Computed values

With r2SCAN+rVV10, we obtain for Cl2 I2 Pb1 [C2/c] a weight loss as iodine in the first decomposition step of 47.7 %.